Simulation summary

compound & system & method & remark & result \\
\hline
a-InGaZnO$_4$ (cooling rate 3 K/ps) & O atom (neighbours Ga at 1.95 Å (which has 5 O), Zn at 2.04 Å (4 O), In at 2.25 Å (5 O), In at 2.42 Å (6 O); 2.68 Å from the defect) at an O vacancy (charge +1; the missing O was bonded to 3 In and 1 Zn; nearest metals In at 2.1 Å, Zn at 2.2 Å, In at 2.6 Å, In at 3.1 Å and In at 3.3 Å) & HSE06 on r2SCAN geometries & not checked against measurements; a learned potential made the glass; it may ionize in a larger cell; this form is never the stable one in HSE06 & isotropic ¹⁷O hyperfine coupling -105 MHz; principal ¹⁷O hyperfine value (smallest in size) -98.0 MHz; principal ¹⁷O hyperfine value (middle in size) -99.0 MHz; principal ¹⁷O hyperfine value (largest in size) -117 MHz \\
α-cristobalite SiO$_2$(101) with 4.9 single Si-OH groups per nm² & reaction Al-O-H* + HfCl4 → Al-O-HfCl3* + HCl (next cycle's ligand exchange; following O-H* + AlMe3 → O-AlMe2* + CH4 and then O-AlMe2* + H2O → O-AlMe(OH)* + CH4 and then O-AlMe(OH)* + H2O → O-Al(OH)2* + CH4; the grafted Al is bonded to one O and one OH of the surface), 1.63 nm² supercell & ωB97M-V//r2SCAN+rVV10 & not checked against measurements & adsorption energy before reaction (negative if bound) -1.83 eV; reaction energy (from the separated reactants to the separated products) -0.49 eV; reaction energy (from the separated reactants to the separated products, at the best site found) -0.70 eV; reaction energy (from the separated reactants to the adsorbed products, before desorption) -0.81 eV; desorption energy of the gaseous product 0.32 eV \\